Calculated properties

Ag3VO4 (I-42m); r²SCAN+rVV10; formation enthalpy -1.23 eV atom⁻¹
Ti5O2 (C2/c); r²SCAN+rVV10, for the best-conducting or the mean polarisation (remark: above a zero of ε1 at 0.62 eV that is too damped to count); lowest plasmon energy (best-conducting or mean polarization) 15.35 eV
pyrochlore La2Sn2O7, temperature: 300, grain: 20; Boltzmann equation in PET-MAD, on a structure that the potential relaxed and DFT didn't; average lattice thermal conductivity at 300 K from the Boltzmann transport equation with a machine-learned potential 6.02 W/m-K; maximum directional lattice thermal conductivity κ_lat at T = 300 K (BTE with MLIP force constants) 6.02 W/m-K; lattice contribution to the thermal conductivity at 300 K, minimized over direction (Boltzmann equation, ML interatomic potential) 6.02 W/m-K; ratio of κ_L along the most conductive direction to that along the least conductive at 300 K (Boltzmann transport, ML interatomic potential) 1.00; isotropic average of κ_l at 300 K in the absence of isotopic disorder (MLFF-based Boltzmann transport calculation) 6.04 W/m-K; average phonon linewidth-to-frequency ratio at 300 K from the Boltzmann transport equation with a machine-learned interatomic potential 2.10 %
LiCaP (Pnma, #62); r2SCAN; calculated band gap 1.66 eV
Lu3Ir7B2 (R-3m, #166); r2SCAN; V/N 15.3 A^3/atom
Na2CaP4O12 (P4/nbm, #125); r2SCAN; mass density 2.90 g cm⁻³; formation energy ΔE_cp relative to the most competing phases -5 meV atom⁻¹; E_coh 5.30 eV atom⁻¹
tetragonal Pt2Si, wavelength: 633, thickness: 10; PBEsol, from the optical spectrum; intraband plasma energy ħω_p 7.26 eV
La3CI5 (P-1, #2); r²SCAN+rVV10; maximum M_2 (longitudinal acoustic mode) 1733.4 10⁻¹⁵ s³/kg; max. Brillouin FOM (n⁷p²/ρv) 27314 10⁻⁹ m² s/kg; dn_avg/dP 173.53 10⁻³ per GPa; maximum stress-optic coefficient 256.7 per TPa